DFT results

| crystal | system | theory | remark | relative contribution of the named vibration to the band [%] |
|---|---|---|---|---|
| Q³ α-cristobalite SiO2(101) surface (4.9 SiOH nm⁻²) | band of the bend of OH bonded to Si (mixed with the bend of CH bonded to two C and Ru; the 2nd highest in wavenumber of 3 such; one mode per cell) at the reacting site before the step O-Ru(C5H5)(CO)2* + H2O → O-Ru(OH)(CO)2* + CpH (earlier: RuCpEt(CO)2 binds at O-H and loses Et as C2H6), cell area 1.6 nm² | r2SCAN+rVV10 | - | 60 |
| (0001) surface of β-Si3N4 bearing 6.0 NH2 and 6.0 NH per square nanometer | band of the twist of BH2 bonded to B and N (one mode per cell) at the reacting site after the step N-H* + B2H6 → N-B2H5* + H2, cell area 1.5 nm² | r2SCAN+rVV10 | the product may have lower forms | 74 |
| Si(100)-(2×1) with the dangling bond of each dimer atom saturated by H | band of the rock of CH2 bonded to two C (mixed with the rock of CH3 bonded to C; one mode per cell) at the reacting site after the step Si-H* + Ru(EtCp)(dmpd) → Si-Ru(EtCp)* + Hdmpd (dmpd = 2,4-dimethylpentadienyl), cell area 1.2 nm² | r2SCAN+rVV10 | the product may have lower forms | 47 |
| Ru(0001) (clean) | band of the skeletal bend at N bonded to two C and two Ru (mixed with the antisymmetric Ru-N stretch of N bonded to two C and two Ru; the 2nd highest in wavenumber of 3 such; one mode per cell) at the reacting site before the step NMe2* → NMe* + CH3* (earlier: NMe2 is adsorbed alone), cell area 1.0 nm² | r2SCAN+rVV10 | - | 37 |
| bare Mo(110) | band of the rock of CH3 bonded to C (mixed with the C-C stretch of CH3 bonded to C; the 3rd highest in wavenumber of 3 such; 2 modes per cell) at the reacting site after the step AlMe2(OiPr) → AlMe(OiPr)* + Me*, 1.1 nm² cell | r2SCAN+rVV10 | the product may have lower forms | 63 |
| clean alpha-Al2O3 (0001) | band of the rock of CH3 bonded to Si (mixed with the antisymmetric Si-C stretch of CH3 bonded to Si; the 3rd highest in wavenumber of 4 such; one mode per cell) at the reacting site after the step SiMe3Cl → SiMe3* + Cl*, cell area 1.4 nm² | r2SCAN+rVV10 | other bonds also changed, which the equation doesn't show; the product may have lower forms | 53 |